Formula, Case, Functional, Remark, Result
H-passivated 4H-SiC(0001) with one H atom per top-layer Si, "bis(ethylcyclopentadienyl)ruthenium adsorbed, supercell area 0.98 nm², p_gas = 10 Pa", transition-state theory on rev-vdW-DF2//r²SCAN+rVV10, not checked against measurements; crowded by its periodic images; on the hexagonally stacked one of this polytype's two terraces, "log10 of the equilibrium fractional coverage of the molecular (non-dissociated) precursor state at 250 °C, ignoring its reactions -7.6"
clean (0001) surface of ruthenium, "(1-ethyl-1,4-cyclohexadiene)(ethylbenzene)ruthenium adsorbed on a full inhibitor layer of butylphosphonic acid (bound by BuPO3H2 → PC4H10O3* + ½ H2; 5.7 per nm²), less one molecule per cell,, supercell area 1.57 nm², p_gas = 10 Pa", transition-state theory on optB88-vdW//r²SCAN+rVV10, not checked against measurements; the reference layer relaxed to a lower form; with estimated vibrations, "log10 of the equilibrium fractional coverage of the molecular (non-dissociated) precursor state at 250 °C, ignoring its reactions -6.4"
amorphous HfO2 with 6.7 OH per 100 Å² of surface, "MoCl5 adsorbed on a full inhibitor layer of aniline (bound by aniline + OH* → C6H6N* + H2O; 4.2 per nm²), supercell area 1.19 nm², p_gas = 10 Pa", transition-state theory on rev-vdW-DF2//r²SCAN+rVV10, "not checked against measurements; one patch of a glass that a learned potential made; the adsorbed precursor is ionized, so this holds only at about one per cell; with estimated vibrations", "log10 of the equilibrium fractional coverage of the molecular (non-dissociated) precursor state at 400 °C, ignoring its reactions -7.9"
bare TiN(100), "diethyl disulfide adsorbed, 1.16 nm² cell, gas at 10 Pa", transition-state theory on rev-vdW-DF2//r²SCAN+rVV10, not checked against measurements, "log10 of the equilibrium fractional coverage of the molecular (non-dissociated) precursor state at 250 °C, ignoring its reactions -4.8"
amorphous SiO2 with 4.1 OH per nm², "dimethylbis(methylcyclopentadienyl)hafnium adsorbed on a full inhibitor layer of (dimethylamino)trimethylsilane (bound by SiMe3(NMe2) + H* → SiC3H9* + C2H7N; 2.8 per nm²), less one molecule per cell,, 1.45 nm² cell, gas at 10 Pa", transition-state theory on r²SCAN+rVV10, not checked against measurements; one patch of a glass that a learned potential made; the slab has a lower form; with estimated vibrations, "log10 of the equilibrium fractional coverage of the molecular (non-dissociated) precursor state at 250 °C, ignoring its reactions -7.3"
clean (110) surface of tungsten, "HfCl4 adsorbed on a full inhibitor layer of N,N-dimethylaniline (bound by PhNMe2 → C8H10N* + ½ H2; 2.0 per nm²), less one molecule per cell,, supercell area 1.48 nm², p_gas = 10 Pa", transition-state theory on r²SCAN+rVV10, not checked against measurements; with estimated vibrations, "log10 of the equilibrium fractional coverage of the molecular (non-dissociated) precursor state at 250 °C, ignoring its reactions 0.0"
"hydroxylated hexagonal La2O3(0001), with 10.0 OH per nm²", "butanethiol adsorbed, 1.20 nm² cell, gas at 10 Pa", transition-state theory on rev-vdW-DF2//r²SCAN+rVV10, "not checked against measurements; includes a rearrangement of the surface; the slab has a lower form; the surface has many forms, and lower ones may exist", "log10 of the equilibrium fractional coverage of the molecular (non-dissociated) precursor state at 250 °C, ignoring its reactions -7.4"
a-Si3N4 with an areal density of 4.3 per nm² for NH2 and 4.3 per nm² for NH, "bis(ethylcyclopentadienyl)ruthenium adsorbed on a full inhibitor layer of 2,2,6,6-tetramethyl-3,5-heptanedione (enol) (bound by Hthd + NH2* → C11H19O2* + NH3; 1.7 per nm²), less one molecule per cell,, supercell area 1.16 nm², p_gas = 10 Pa", transition-state theory on optB88-vdW//r²SCAN+rVV10, not checked against measurements; crowded by its periodic images; one patch of a glass that a learned potential made; the reference layer relaxed to a lower form; the slab has a lower form; with estimated vibrations, "log10 of the equilibrium fractional coverage of the molecular (non-dissociated) precursor state at 250 °C, ignoring its reactions -2.2"
amorphous InGaZnO4 with 6.9 OH per 100 Å² of surface, "aniline adsorbed, supercell area 1.16 nm², p_gas = 10 Pa", transition-state theory on ωB97M-V//r²SCAN+rVV10, not checked against measurements; one patch of a glass that a learned potential made; the slab has a lower form, "log10 of the equilibrium fractional coverage of the molecular (non-dissociated) precursor state at 250 °C, ignoring its reactions -3.0"
clean (111) surface of copper, "SiH2I2 adsorbed on a full inhibitor layer of aniline (bound by aniline → C6H6N* + ½ H2; 5.4 per nm²), supercell area 1.48 nm², p_gas = 10 Pa", transition-state theory on r²SCAN+rVV10, not checked against measurements; with estimated vibrations, "log10 of the equilibrium fractional coverage of the molecular (non-dissociated) precursor state at 400 °C, ignoring its reactions -11.7"
amorphous Al2O3 with 7.2 OH per 100 Å² of surface, "(dimethylamino)dimethyl(octyl)silane adsorbed, supercell area 2.22 nm², p_gas = 10 Pa", transition-state theory on ωB97M-V//r²SCAN+rVV10, not checked against measurements; crowded by its periodic images; one patch of a glass that a learned potential made; the slab has a lower form, "log10 of the equilibrium fractional coverage of the molecular (non-dissociated) precursor state at 250 °C, ignoring its reactions -1.1"
Cu2O(100) slab with 5.6 bridge-bonded OH per nm² (native Cu oxide model), "dichlorobis(cyclopentadienyl)hafnium adsorbed, supercell area 1.43 nm², p_gas = 10 Pa", transition-state theory on HSE06-D3(BJ)//r²SCAN+rVV10, not checked against measurements, "log10 of the equilibrium fractional coverage of the molecular (non-dissociated) precursor state at 250 °C, ignoring its reactions -1.5"
"monoclinic ZrO2(-111), hydroxylated (4.5 bridging OH per nm²)", "tetrakis(dimethylamido)hafnium adsorbed on a full inhibitor layer of butanal (bound by butanal + H* → C4H9O*; 3.0 per nm²), less one molecule per cell,, supercell area 1.33 nm², p_gas = 10 Pa", transition-state theory on ωB97M-V//r²SCAN+rVV10, not checked against measurements; with estimated vibrations, "log10 of the equilibrium fractional coverage of the molecular (non-dissociated) precursor state at 250 °C, ignoring its reactions 0.0"
clean (0001) surface of cobalt, "MoOF4 adsorbed, supercell area 0.84 nm², p_gas = 10 Pa", transition-state theory on rev-vdW-DF2//r²SCAN+rVV10, this method missed its lab check on desorption; the adsorbed molecule has a nearly broken bond, "log10 of the equilibrium fractional coverage of the molecular (non-dissociated) precursor state at 250 °C, ignoring its reactions -3.1"
amorphous TiO2 with 4.1 OH per nm², "H2O adsorbed on a full inhibitor layer of butanethiol (bound by BuSH + OH* → C4H9S* + H2O; 2.7 per nm²), 1.46 nm² cell, gas at 10 Pa", transition-state theory on ωB97M-V//r²SCAN+rVV10, r2SCAN+rVV10 missed its lab check on layers' densities and losses; one patch of a glass that a learned potential made, "log10 of the equilibrium fractional coverage of the molecular (non-dissociated) precursor state at 250 °C, ignoring its reactions -4.3"
"native oxide of tungsten, modeled as amorphous WO3 with 4.1 OH per nm²", "Mo(CO)6 adsorbed, supercell area 1.46 nm², p_gas = 10 Pa", transition-state theory on HSE06-D3(BJ)//r²SCAN+rVV10, not checked against measurements; one patch of a glass that a learned potential made, "log10 of the equilibrium fractional coverage of the molecular (non-dissociated) precursor state at 250 °C, ignoring its reactions -6.0"